formula & symmetry & theory & mean distance d_avg of the 10 nearest atoms from the Ag site [Å] \\
\hline
CoAgNi2Ge4 & Pm & DFT-PBEsol & 2.697 \\
PtAg2NiSi4 & Pm & DFT-PBE & 2.925 \\